DFT results

Compound	Case	Functional	Remark	Fermi-referenced Mo 3d5/2 XPS binding energy calibrated to a single measured peak [eV]	Mo 3d5/2 binding energy shift relative to the substrate peak [eV]	Initial-state Mo 3d5/2 chemical shift referenced to the substrate signal [eV]	Final-state (screening) contribution to the Mo 3d5/2 binding energy shift from the substrate line [eV]
clean Mo(110)	surface Mo atom (bonded to H and 10 Mo, and to O of the adsorbate; 0.1 Å above the adsorbate-free surface's top heavy atom) beside reacted H2O (split into OH (on Mo) and H (on Mo)), adsorption density 0.89 nm⁻²	r2SCAN ΔSCF on r2SCAN+rVV10 geometries	other products may be lower	227.91	0.01	0.18	-0.17